Simulation summary

We ran r2SCAN+rVV10 on initially bare monoclinic WO3(001), after replacing 5.5 O per nm² by 2 Br each (1.08 nm² cell) (remark: a rebuilt layer, which a real surface needn't reach; from a provisional projection) and found that its mean Br-W ICOHP for added Br bonded to 1 W is -4.47 eV and its ⟨ICOBI⟩(Br–W), added Br, CN_W = 1 is 0.90.